barium strontium palladium oxide BaSrPdO₃ in Imm2 by r²SCAN => modulus of rigidity 52.7 GPa, Young's modulus of elasticity 135 GPa, Poisson coefficient 0.28, calculated density 6.44 g/cm³, incompressibility K 99.3 GPa, universal anisotropy index (5G_V/G_R + K_V/K_R − 6) 0.65
intermetallic ZnIn₃ in P4/mmm by r²SCAN => formation energy per atom 0.07 eV per atom